{"compound": "rhombohedral AlLaO₃", "space_group": "R3̄c, #167", "method": "r²SCAN+rVV10", "total magnetic moment per atom [Bohr magnetons per atom]": 0.00}
{"compound": "TaNdO₄", "space_group": "Pbca, #61", "method": "a learned potential, on slabs that it relaxed and DFT didn't", "average surface energy of the equilibrium crystal shape from slabs relaxed with a machine-learned potential rather than DFT [J/m2]": 1.00, "relative area of the predominant {hkl} family on the equilibrium crystal shape (ECS), from MLIP-optimized slabs without DFT reoptimization [%]": 26, "Wulff shape flatness (MLIP-relaxed slabs, no DFT relaxation)": 1.16, "elongation of the equilibrium crystal shape from slabs relaxed with a machine-learned potential rather than DFT": 1.06, "Wulff shape sphericity (MLIP-relaxed slabs, no DFT relaxation)": 0.94}
{"compound": "Ca₂BiO₆As", "space_group": "Cmc2₁, #36", "method": "r2SCAN", "G-modulus [GPa]": 32, "elastic modulus [GPa]": 84}
{"compound": "In₈Sc₇SrTe₁₆", "space_group": "C2/m, #12", "method": "r2SCAN", "total magnetic moment per atom [Bohr magnetons per atom]": 0.00}
{"compound": "SnCaBa₂Te₄", "space_group": "P2/m, #10", "method": "r2SCAN", "ΔH_f [eV per atom]": -1.56}
{"compound": "SnLa₂O", "space_group": "P2₁/c, #14", "method": "r2SCAN", "volume [A^3/atom]": 28.8}
{"compound": "In₆Rh₃Te (100) surface", "space_group": "Fmm2, #42", "method": "r2SCAN", "vacuum work function [eV]": 4.21}
{"compound": "LiGaGe3P4", "space_group": "P21/m", "method": "r2SCAN", "ΔH_f [eV per atom]": -0.22}
{"compound": "CaAlSnN3", "space_group": "Pmc21", "method": "HSE06", "bandgap calculated with spin–orbit coupling (SOC) [eV]": 2.60, "decomposition energy (negative if stable) [meV per atom]": 35}
{"compound": "Na2HfO3", "space_group": "C2/m", "method": "r²SCAN+rVV10", "total magnetic moment per atom [Bohr magnetons per atom]": 0.00}
{"compound": "ThTb₆Se₈ (001) surface", "space_group": "Cmcm, #63", "method": "r2SCAN", "meta-GGA (r2SCAN) adsorption energy for *H [eV]": -0.35}
{"compound": "B₂AsP", "space_group": "R3m, #160", "method": "r²SCAN+rVV10", "G-modulus [GPa]": 155, "elastic modulus [GPa]": 350}
{"compound": "Ba3O(TeO3)2", "space_group": "C2/c", "method": "r2SCAN", "total magnetic moment per atom [Bohr magnetons per atom]": 0.00}
{"compound": "Ca₃Li₄Si₂N₆", "space_group": "C2/m, #12", "method": "HSE06", "calculated min. direct gap [eV]": 3.62}
{"compound": "Nb₃BiO₁₀", "space_group": "P1̄, #2", "method": "HSE06", "calculated energy band gap [eV]": 2.85}
{"compound": "Bi₂Ca₂O₇ (312̄) surface", "space_group": "C2/c, #15", "method": "r2SCAN", "remark": "may be polar", "surface energy [J/m2]": 0.99}
{"compound": "Cs2Pd9Pt6Te30", "space_group": "P-31m", "system": "(0001) surface, slab: large", "method": "r2SCAN", "r²SCAN adsorption energy of OH [eV]": 0.33, "r²SCAN adsorption energy of OOH [eV]": 3.31, "ΔE_ad(OH) − ΔE_ad(OOH) from DFT with r²SCAN [eV]": -2.98}
{"compound": "Si₃CO₄ (110) surface", "space_group": "C2/c, #15", "method": "r2SCAN", "surface energy [J/m2]": 1.01}
{"compound": "MoHf₄Ge₃", "space_group": "I4/mcm, #140", "method": "r2SCAN", "G-modulus [GPa]": 77, "elastic modulus [GPa]": 198}
{"compound": "BeSn(BO3)2", "space_group": "R-3", "method": "r2SCAN", "crystallographic density D_x [g cm⁻³]": 4.81, "decomposition energy (negative if stable) [meV per atom]": 163, "crystal binding energy relative to isolated atoms [eV per atom]": 5.94}
{"compound": "Pt₁₁Ge₆", "space_group": "P4̄m2, #115", "method": "r2SCAN", "volume [A^3/atom]": 17.2}
{"compound": "In₅Zr₂Te₂", "space_group": "I4/mmm, #139", "method": "r²SCAN+rVV10", "volume [A^3/atom]": 24.9}
{"compound": "TlSbO4", "space_group": "P21/c", "method": "r2SCAN", "ΔH_f [eV per atom]": -1.24}
{"compound": "GeSi₇C₈", "space_group": "R3m, #160", "method": "r2SCAN", "electronic part of the relative permittivity at the r²SCAN level": 6.93}